Computed values

Within DFT (PBEsol), the (10-10) Y6GaSn2 surface (#189) (7.1 Å film) is found to have a near-Fermi-level density of states (DOS, window half-width ≈ 0.2 eV) of 1.668 states/eV per atom.
Within r2SCAN meta-GGA, the (10-10) SrPdGa2 surface (#166) (9.9 Å film) is found to have a near-Fermi-level density of states (DOS, window half-width ≈ 0.2 eV) of 0.516 states/eV per atom.
the (1 1 0) In2Te surface (#12) (12.4 Å film) was studied in HSE06 hybrid DFT, where its near-Fermi-level density of states (DOS, window half-width ≈ 0.2 eV) equals 0.269 states/eV per atom.
A (110)-oriented film of MgHfZrAg (about 9 Å thick, with Au for the outermost Ag) was studied in SG4, where its near-Fermi-level density of states (DOS, window half-width ≈ 0.2 eV) equals 0.882 states/eV per atom.
A sheet of ScIBr (P21/m) (2 layers) was studied in HSE06+D3(BJ) (remark: doubtful: the cells may differ in a second way, such as a distortion that only some of them made, so their differences needn't come from the stated change), where its near-Fermi-level density of states (DOS, window half-width ≈ 0.2 eV) equals 0.530 states/eV per atom.
the (1 1 0) TiTaMo2 surface (#99) (4.4 Å film) was studied in HISS, where its near-Fermi-level density of states (DOS, window half-width ≈ 0.2 eV) equals 1.002 states/eV per atom.
Within WC, the (1 1 0) MnZn2N3 surface (#36) (9.4 Å film) (remark: not the ground state) is found to have a near-Fermi-level density of states (DOS, window half-width ≈ 0.2 eV) of 0.320 states/eV per atom, a spin polarisation near the Fermi level of 45.78 % and a largest local spin magnetic moment μ_spin of 2.049 Bohr magnetons.
Ir3Co4 (#160) was studied in r2SCAN meta-GGA, where its near-Fermi-level density of states (DOS, window half-width ≈ 0.2 eV) equals 0.962 states/eV per atom, its spin polarisation near the Fermi level equals -42.02 % and its largest local spin magnetic moment μ_spin equals 2.064 Bohr magnetons.
the (1 1 0) Y8FeGa2 surface (#12) (14.3 Å film) was studied in r²SCAN+rVV10, where its near-Fermi-level density of states (DOS, window half-width ≈ 0.2 eV) equals 1.002 states/eV per atom.
Within HSE06 hybrid DFT, Rh4CoGa5 (#123) is found to have a near-Fermi-level density of states (DOS, window half-width ≈ 0.2 eV) of 0.177 states/eV per atom, a spin polarisation near the Fermi level of 26.94 % and a largest local spin magnetic moment μ_spin of 1.466 Bohr magnetons.
Within r2SCAN meta-GGA, the (1 1 1) Ti3In surface (#221) (7.1 Å film) is found to have a near-Fermi-level density of states (DOS, window half-width ≈ 0.2 eV) of 1.853 states/eV per atom.
Within HSE06 hybrid DFT, the (0 1 0) TiMoAl2 surface (#44) (12.6 Å film) is found to have a near-Fermi-level density of states (DOS, window half-width ≈ 0.2 eV) of 0.487 states/eV per atom.
the (10-11) Hf6Zn7 surface (#166) (13.3 Å film) was studied in vdW-DF3-opt2, where its near-Fermi-level density of states (DOS, window half-width ≈ 0.2 eV) equals 0.965 states/eV per atom.
A (10-10)-oriented film of Y3PSe2 (about 14 Å thick ({211} on the underlying cubic axes)) was studied in HISS, where its near-Fermi-level density of states (DOS, window half-width ≈ 0.2 eV) equals 0.299 states/eV per atom.
Within r²SCAN-L, Nb2Se (#129) is found to have a near-Fermi-level density of states (DOS, window half-width ≈ 0.2 eV) of 0.618 states/eV per atom.
The (11-20) surface of Hf4SbAs2P (P-6m2) (9.4 Å film) was studied in r2SCAN meta-GGA, where its near-Fermi-level density of states (DOS, window half-width ≈ 0.2 eV) equals 0.512 states/eV per atom.
Within DFT-LDA, the (1 0 0) facet of Zr2Si (dizirconium silicide) (#139) (3.9 Å film) is found to have a near-Fermi-level density of states (DOS, window half-width ≈ 0.2 eV) of 1.420 states/eV per atom.
Within DFT-LDA, TiSnSe2Te2 (#10) is found to have a near-Fermi-level density of states (DOS, window half-width ≈ 0.2 eV) of 0.429 states/eV per atom.
Within HSE06 hybrid DFT, Mg5ZnGa4 (#123) is found to have a near-Fermi-level density of states (DOS, window half-width ≈ 0.2 eV) of 0.299 states/eV per atom.
the (1 0 0) β-zirconium monosilicide surface (#63) (7.5 Å film) was studied in HSE06 hybrid DFT, where its near-Fermi-level density of states (DOS, window half-width ≈ 0.2 eV) equals 0.546 states/eV per atom.
the (0 1 0) Pd3Te2 surface (#72) (16.4 Å film) was studied in HSE12, where its near-Fermi-level density of states (DOS, window half-width ≈ 0.2 eV) equals 0.442 states/eV per atom.
the (1 1 0) Ge2SnTe4 surface (#12) (3.9 Å film) was studied in MS1 (remark: doubtful), where its near-Fermi-level density of states (DOS, window half-width ≈ 0.2 eV) equals 0.490 states/eV per atom.
the (1 1 0) V3Rh2Pt surface (#123) (7.6 Å film) was studied in r²SCAN+rVV10+SOC, where its near-Fermi-level density of states (DOS, window half-width ≈ 0.2 eV) equals 1.182 states/eV per atom.
The (100) surface of TiNb4 (C2/m) (20.2 Å film) was studied in SG4, where its near-Fermi-level density of states (DOS, window half-width ≈ 0.2 eV) equals 1.440 states/eV per atom.